## gallium mononitride, Fe_{Ga}-Vac_{N}, charge +2, spin 2, about Cs symmetry, nucleus: Ga with 4 N at 1.94 to 1.97 Å, 3.03 Å from the atom with the most spin, mean of 2 alike
PBEsol on HSE06 geometries results
remark: the isotropic part lacks core polarization
Fermi contact term for ⁶⁹Ga: 10.3 MHz
b(⁶⁹Ga) (axial hf term, A∥ = a + 2b): 1.46 MHz